[EAM (force field)] Ta4Mo5 [#164]: K_0 = 226 GPa
[HSE06] CsNaOsO4 [I-4]: K_0 = 15 GPa
[HSE06+D3(BJ)] Ti2GeAsTe2 [#115]: K_0 = 64 GPa
[PBEsol] Tl2LiAgThO4 [#8]: K_0 = 36 GPa
[PBEsol] Ca2CdSe3 [#71]: K_0 = 47 GPa
[LDA] CsKIn2O2 [#8]: K_0 = 28 GPa
[PBEsol] Ge4S7O [#1]: K_0 = 20 GPa
[PET-OMat-S (machine-learned potential)] Y2Pt2Ni [#71]: K_0 = 121 GPa
[PET-OMat-S (machine-learned potential)] WRu3O8 [#71]: K_0 = 230 GPa
[PBEsol] AlNbO4 (aluminum niobate) [#65]: K_0 = 221 GPa
[MACE-MPA-0 (machine-learned potential)] BaSrCu2Si2 [#164]: K_0 = 46 GPa
[MACE-MPA-0 (machine-learned potential)] In5P4Sb [#160]: K_0 = 59 GPa
[PET-MAD-S 1.6 (machine-learned potential)] InAlB2N4 [#6]: K_0 = 243 GPa
[SevenNet-l3i5 (machine-learned potential)] CdLa3O [#221]: K_0 = 59 GPa
[PBEsol] SrAgZnGa2 [#119]: K_0 = 62 GPa
[PET-OMAD-S (machine-learned potential)] CaZnSi [Imma]: K_0 = 63 GPa
[PBEsol] RbPtO6Br [#149]: K_0 = 58 GPa
[PBEsol] MgB2GeN4 [#121]: K_0 = 245 GPa
[PET-OMat-S (machine-learned potential)] W2GaC [#194]: K_0 = 197 GPa
[PET-OMAD-S (machine-learned potential)] Ti2Ru3AgAl2 [#123]: K_0 = 174 GPa
[PBEsol] GaSnIO6 [#149]: K_0 = 100 GPa
[r2SCAN] Na2LiAc3Sb3H3 [R32]: K_0 = 51 GPa
[HSE06] Ba8PdPtP2 [#12]: K_0 = 14 GPa
[MACE-MPA-0 (machine-learned potential)] EuIrGe2 [#166]: K_0 = 74 GPa